Calculated properties

According to r2SCAN+rVV10, Bi$_2$Er$_6$Mn (P-62m) has a N(E$_F$) of 0.38 per eV per atom.
At the r2SCAN+rVV10 level, As$_4$Sn$_3$ (C2/m) shows an avg. Bader vol. (Sn) of 23.4 Å³ and an avg. Bader vol. (As) of 27.2 Å³.
At the r2SCAN+rVV10 shifted to the HSE06 gap level, FI$_2$PbRb (P4/mmm) shows a long-wavelength index of refraction of 2.14, an ε$_∞$ of 4.57, a real refractive index (589 nm) of 2.47, a long-wavelength birefringence of 0.492, a 589 nm birefringence of 0.879 and an E$_{onset}$ (direct absorption, α = 1/μm) of 2.14 eV.
According to r2SCAN+U, CoFeO$_6$Sb (P-31c) has a saturation magnetization of 0.76 T.
According to r2SCAN+rVV10, NaSrScCl6 (P-31c) has a Cl-site V$_{zz}$ of 5.25 ×10²¹ V/m², a quadrupole asymmetry parameter for chlorine of 0.98, a modulus of the chlorine nuclear quadrupole coupling e²Qq/h of 10.4 MHz and a frequency of the uppermost Cl NQR line of 5.95 MHz.
At the DFT (r2SCAN) level, In$_2$IrSr (Cmcm) shows a σ$_{abs}$/V for a small spherical nanoparticle in water at λ = 400–700 nm of 20 μm²/μm³ and a σ$_{abs}$/V for a small spherical nanoparticle in water at λ = 700–1350 nm of 6.5 μm²/μm³.
At the r2SCAN+rVV10 level, C8H9NO5S (P-1) shows a modulus of the sulfur nuclear quadrupole coupling e²Qq/h of 38.7 MHz and a frequency of the uppermost S NQR line of 21.7 MHz.
At the r2SCAN+rVV10 level, La4Sb2AsS (P2/m) shows a mean interband ε″ (800–2500 nm) of 1.8.
At the r2SCAN+rVV10 level, ordered Ba$_{0.5}$Ca$_{0.5}$LaSe$_2$ (P2/m) shows an interband part of Im ε(ω) at a photon energy of 0.5 eV of 6.7, an interband part of Im ε(ω) at a photon energy of 0.75 eV of 5.4, an interband part of Im ε(ω) at a photon energy of 1 eV of 1.9, an interband part of Im ε(ω) at a photon energy of 1.25 eV of 1.3, an interband part of Im ε(ω) at a photon energy of 1.5 eV of 1.6 and an interband part of Im ε(ω) at a photon energy of 2 eV of 1.8.
According to DFT (r2SCAN), InSnZn$_4$ (F-43m) has a Zn-3d N(E$_F$) per eV per Zn atom of 0.011, an In-5s N(E$_F$) per eV per In atom of 0.16, an In-5p N(E$_F$) per eV per In atom of 0.37, a Sn-5s N(E$_F$) per eV per Sn atom of 0.078 and a Sn-5p N(E$_F$) per eV per Sn atom of 0.44.
At the DFT (r2SCAN) level, BiMgO$_6$Pa (P312) shows an in-plane (ab) electron effective mass of 3.8 m0 and an electron mass parallel to the c-axis of 1.1 m0.
According to r2SCAN+rVV10, CaLiPaS$_4$ (Imma) has an electron effective mass m* of 7.30 m0.
At the r2SCAN+rVV10 level, AcFr$_2$I$_6$Na (Fm-3m) shows an average Bader charge of Fr of 0.87 e, an average Bader charge of Na of 0.86 e, an average Bader charge of Ac of 2.03 e and an average Bader charge of I of -0.77 e.
At the r2SCAN+U+rVV10 level, BiBr$_6$Cr (C2) shows a Cr-projected spin moment magnitude from a calculation with spin-orbit coupling of 2.90 Bohr magnetons and a net spin magnetisation including spin-orbit coupling of 3.00 μB per formula unit.
According to DFT (r2SCAN), Cu$_2$IrSr (R-3m) has an average Bader charge of Sr of 1.41 e, an average Bader charge of Ir of -1.10 e and an average Bader charge of Cu of -0.16 e.
At the hybrid DFT (HSE06) level, Cl$_6$PuTl (R-3) (remark: HSE06's gap comes out well under the semilocal one, so its electrons may have settled in another state) shows a computed E$_g$ of 0.3 eV.
According to DFT (r2SCAN), nickel monoaluminide (P2$_1$3) has a Ni-3d N(E$_F$) per eV per Ni atom of 0.30 and an Al-3p N(E$_F$) per eV per Al atom of 0.18.
According to DFT (r2SCAN), Pr2WC2 (P42/mnm) has a Pr-5d N(E$_F$) per eV per Pr atom of 0.59, a W-5d N(E$_F$) per eV per W atom of 0.79 and a C-2p N(E$_F$) per eV per C atom of 0.17.
At the DFT (r2SCAN) level, Nb2Ni3Ru3 (Pmmm) shows a bulk modulus B of 255 GPa.
According to r2SCAN+rVV10 shifted to the HSE06 gap, gadolinium dichloride (R3m) has a computed absorption onset relative to the band gap of 0.50 eV, an E$_{onset}$ (direct absorption, α = 10/μm) of 2.19 eV, a direct absorption coefficient at 589 nm of 6.6 per μm and an ideal solar cell efficiency η (thickness L = 0.5 μm, direct absorption) of 18.0 %.
According to DFT (r2SCAN), Ca$_2$Ga$_2$Si$_2$Sr (Immm) has a bulk resistivity times mean free path along the axis where the product is largest of 194 ×10⁻¹⁶ Ω m².
At the DFT (r2SCAN) level, GaSe$_8$TiV$_3$ (R3m) shows a modulus of rigidity (G) of 37.8 GPa, an E-modulus of 93.9 GPa, a Poisson ratio of 0.24, a mass density of 5.38 g/cm³, a bulk modulus of 60.9 GPa and an elastic anisotropy index Aᵁ of 0.21.
According to DFT (r2SCAN), Ba$_4$Na$_2$O$_{11}$W$_2$ (Amm2) has a formation energy of -2.8 eV/atom.
At the r2SCAN+U+rVV10 level, C$_{22}$H$_{34}$CoN$_2$O$_{20}$Zn (P-1) shows a valence-band separation E$_{v1}$ − E$_{v2}$ within the VBM spin channel of 0.17 eV and a magnitude of the VBM offset between spin channels of 0.13 eV.